Computed values

| Formula | Symmetry | Case | Functional | Remark | Result |
|---|---|---|---|---|---|
| VNbW2O10 | P4mm | - | HISS | - | calculated energy of the lowest unoccupied state relative to the highest occupied state 1.492 eV; largest on-site spin moment 0.781 Bohr magnetons |
| Pb2GeTe3 | C2/m, no. 12 | - | r²SCAN0 | - | calculated bandgap 1.54 eV |
| Rb2InBiI6 | R3 | - | MACE-MPA-0 (machine-learned potential) | - | bulk modulus 12 GPa |
| Au3GaSn | P21/m, no. 11 | (010) surface, film 6.3 angstroms in thickness | r²SCAN+SOC | - | vacuum work function 4.63 eV |
| Ba3SrPt3 | R-3 | - | r²SCAN+rVV10+SOC | - | electronic DOS in a window of about ±0.4 eV centered on the Fermi energy 0.502 states/eV per atom |
| Ru4Ir4Ni | I4/mmm, no. 139 | (110) surface, film 11.3 angstroms in thickness | r2SCAN | - | surface formation energy 3.45 J/m^2 |
| SnSi3 | Pm, no. 6 | Bi(Sn) (site 3 of 3), on 1 of 6 sublattice sites | TASK | - | electronic DOS in a window of about ±0.4 eV centered on the Fermi energy 0.169 states/eV per atom |
| TlHfSe2Cl | P21/m | (100) surface, 8.2 Å film | HSE06 | - | ionization energy 6.02 eV |
| ZrTa5Al2C4 | P-3m1, no. 164 | W(Ta) (site 3 of 3), on 1 of 20 sublattice sites | r²SCAN+SOC | doubtful: it includes the strain energy of another functional's geometry | substitution energy E_sub 2.04 eV |
| Rb2NbO3F | I4mm, no. 107 | (100) surface, film 6.0 angstroms in thickness | LDA | - | electron affinity (EA) 2.92 eV |
| LaAuCu2 | R3m, no. 160 | (11-20) surface, film 8.6 angstroms in thickness | r2SCAN | - | surface formation energy 1.12 J/m^2 |
| scandium oxyorthosilicate | I41/amd, no. 141 | - | r2SCAN | - | lattice parameter a 5.598 Å; c-axis length 12.74 Å |